DFT results

## Sc3CdC (Pm-3m)
PBEsol results
volume: 18 Å³ per atom

## As1 Ga3 P2 (P3m1)
LDA results
volume: 20 Å³ per atom

## LiZr2Sb3 (P-4m2)
SCAN results
volume: 23 Å³ per atom

## Al2 In1 N6 Sc3 (C2/m)
MACE-MPA-0 (machine-learned potential) results
volume: 11 Å³ per atom

## Sn2Si5C (P-42m)
PBEsol results
volume: 20 Å³ per atom

## Ge6 Nb1 Ta2 (C222)
PBE results
volume: 16 Å³ per atom

## FeB-type TiSi (Pnma)
BLYP results
volume: 16 Å³ per atom

## S1 Se1 Zr1 (P3m1)
PET-OMAD-S+D3(BJ) (machine-learned potential) results
volume: 22 Å³ per atom